Calculated properties

- Hg2ZnS2Se in I4mm, #107: OFR2 DOS within ~0.2 eV of E_F 0.341 states/eV per atom